Simulation summary

| formula | symmetry | system | method | remark | half-trace of the in-plane stress tensor (compression negative) [GPa] |
|---|---|---|---|---|---|
| ordered Ba0.5Sr0.5HfO3 | P4/mmm, tetragonal | +1.5% biaxial strain in the (001) plane | PBEsol | - | 5.635 |
| BaHgPb | C2/m | +4.5% biaxial strain in the (001) plane, other dimensions held | r2SCAN | - | 2.818 |
| ordered Mo0.5W0.5O3 | P4mm, tetragonal | -2.4% biaxial strain in the (001) plane | PBE | - | -7.599 |
| ordered Cd0.5Zn0.5SnO3 | R3, rhombohedral | +1% biaxial strain in the (0001) plane, other dimensions held | PBEsol | - | 3.975 |
| Ruddlesden-Popper Sr2SnO4 | I4/mmm | +1.6% biaxial strain in the (110) plane, other dimensions held | r2SCAN | - | 4.492 |
| In2Ga3AlAs6 | Cm, monoclinic | +1.5% biaxial strain in the (001) plane, other dimensions held | PBEsol | - | 2.050 |
| BaSr2Ti3O9 | P-3m1, trigonal | +2% biaxial strain in the (11-20) plane | PBEsol | - | 6.985 |
| Zn3TlPAs2 | P-6m2 | -0.5% biaxial strain in the (0001) plane | PBEsol | doubtful | -0.689 |
| ordered In0.8Ga0.2Sb | Cm, monoclinic | -1.2% biaxial strain in the (001) plane | PBE | - | -0.819 |
| PtCu3Sn4 | P2/m, monoclinic | -1% biaxial strain in the (010) plane | LDA | - | -1.512 |
| Ge3Si3N8 | P-6 | -1.5% biaxial strain in the (0001) plane | PBEsol | - | -7.160 |
| Ba2TaSnO6 | P4/mmm, tetragonal | +4.5% biaxial strain in the (001) plane, other dimensions held | PBEsol | - | 11.03 |
| PtPd2Cd | C2/m | +2.25% biaxial strain in the (100) plane, other dimensions held | PET-MAD-S 1.6 (machine-learned potential) | - | 6.592 |
| Li2GeTeO6 | R3, rhombohedral | -1% biaxial strain in the (11-20) plane | PBE | - | -3.341 |
| Ag2InSn | P3m1 | +1.6% biaxial strain in the (0001) plane, other dimensions held | PBEsol | - | 2.236 |
| Ba2TiPbO6 | Amm2 | +3% biaxial strain in the (001) plane, other dimensions held | r2SCAN | - | 7.776 |